First-principles data

HSE06@PBE run on ordered In0.5Ga0.5S (R3m) finished: theoretical band gap E_g = 1.6 eV
DFT-HSE06 run on AlIn3Sb3N (R3m) finished: theoretical band gap E_g = 0.0 eV